HfTiO4 (C2/m), (100) surface, 10.0 Å film by WC (remark: doubtful: it includes the strain energy of another functional's geometry) -> surface energy per unit area 1.3 J/m^2